Calculated properties

Ga3Al2N2As3 in R3m, (11-20) facet, 3.7 Å film by HSE03 => ionisation energy 5.89 eV
In4AlP5 in I-4m2, (100) facet, 6.1 Å film by DFT-LDA => ionisation energy 5.26 eV